DFT results

1. rhombohedral Sc$_2$SbSe (R3m), in the Sc$_2$SbTe lattice: r2SCAN resistivity ρ at 300 K 129.4 μΩ·cm
2. orthorhombic Ag$_4$Si (Cmmm): PBEsol resistivity ρ at 300 K 9.5 μΩ·cm
3. orthorhombic CaCu$_2$C$_2$ (Fddd), in the CaRu$_2$C$_2$ lattice: PBEsol resistivity ρ at 300 K 63.4 μΩ·cm
4. hexagonal CaRu$_2$Ga$_3$ (P6/mmm): PBEsol resistivity ρ at 300 K 46.0 μΩ·cm